DFT results

Q: What does r²SCAN give for TiCrCN (space group Cm) (+3.6% shear, axes [001] and [010])?
A: The near-Fermi-level density of states (DOS, window half-width ≈ 0.4 eV) is 0.157 states/eV per atom and the largest atomic spin magnetic moment is 2.294 μ_B.

Q: What does vdW-DF-C09 give for Ni9PtFe2 (space group P4/mmm) (biaxial ε_∥ = +1%, (001) plane)?
A: The near-Fermi-level density of states (DOS, window half-width ≈ 0.4 eV) is 1.066 states/eV per atom, the spin polarization ratio near the Fermi energy is -49.58 % and the largest atomic spin magnetic moment is 2.735 μ_B.

Task: estimate the rev-vdW-DF2 result for ordered Si0.25Ge1.75Mo (space group Pm).
Answer: near-Fermi-level density of states (DOS, window half-width ≈ 0.4 eV) 0.150 states/eV per atom

Task: estimate the r²SCAN result for ordered Ge0.75Si1.25C (space group Pm).
Answer: near-Fermi-level density of states (DOS, window half-width ≈ 0.4 eV) 0.159 states/eV per atom

Task: estimate the GGA-PBEsol result for KSb2 (space group C2/m).
Answer: near-Fermi-level density of states (DOS, window half-width ≈ 0.4 eV) 0.365 states/eV per atom

Q: What does r2SCAN+D3(BJ) give for AlGa2B3N6 (space group P3m1)?
A: The near-Fermi-level density of states (DOS, window half-width ≈ 0.4 eV) is 0.256 states/eV per atom.

Task: estimate the GGA-PBE result for WTi3Zr3N7 (space group Cm).
Answer: near-Fermi-level density of states (DOS, window half-width ≈ 0.4 eV) 0.446 states/eV per atom

Task: estimate the r²SCAN result for PdCo3 (space group Imm2) (in the ferromagnetic phase).
Answer: near-Fermi-level density of states (DOS, window half-width ≈ 0.4 eV) 0.804 states/eV per atom, spin polarization ratio near the Fermi energy -69.42 % and largest atomic spin magnetic moment 2.049 μ_B

Task: estimate the WC result for Al9Nb3Ti4 (space group P4/mmm).
Answer: near-Fermi-level density of states (DOS, window half-width ≈ 0.4 eV) 0.629 states/eV per atom

Q: What does LDA give for lautite (CuAsS) (biaxially strained by +1% in the (010) plane, cell otherwise fixed)?
A: The near-Fermi-level density of states (DOS, window half-width ≈ 0.4 eV) is 0.102 states/eV per atom, the strain-induced change in total energy is 2.220 meV/atom and the average in-plane normal stress (+ tensile, − compressive) is 1.923 GPa.

Task: estimate the r2SCAN+D3(BJ)-ATM+SOC result for NbMoSe2S2 (space group P3m1) (P3m1 order with 40% unlike pairs).
Answer: near-Fermi-level density of states (DOS, window half-width ≈ 0.4 eV) 0.365 states/eV per atom

Q: What does PBE+D3(BJ) give for MoTiSe2Te2 (space group Pm)?
A: The near-Fermi-level density of states (DOS, window half-width ≈ 0.4 eV) is 0.638 states/eV per atom.

Task: estimate the rev-vdW-DF2 result for Sn3MoS8 (space group R-3m) (biaxial ε_∥ = -2.4%, (11-20) plane) (remark: doubtful: differences from other cells or methods may come from unequal k-meshes, smearings or other settings).
Answer: near-Fermi-level density of states (DOS, window half-width ≈ 0.4 eV) 0.432 states/eV per atom, spin polarization ratio near the Fermi energy 21.81 % and largest atomic spin magnetic moment 0.879 μ_B

Task: estimate the GGA-PBEsol result for Ni4CoSi10 (space group I4/m).
Answer: near-Fermi-level density of states (DOS, window half-width ≈ 0.4 eV) 0.233 states/eV per atom

Task: estimate the GGA-PBE result for Mo3TiCN3 (space group P3m1).
Answer: near-Fermi-level density of states (DOS, window half-width ≈ 0.4 eV) 0.459 states/eV per atom

Q: What does GGA-PBEsol give for Ni4LuP2 (space group P4_2/mnm) (biaxial ε_∥ = -0.75%, (100) plane)?
A: The near-Fermi-level density of states (DOS, window half-width ≈ 0.4 eV) is 0.666 states/eV per atom, the strain-induced change in total energy is 1.299 meV/atom and the average in-plane normal stress (+ tensile, − compressive) is -2.270 GPa.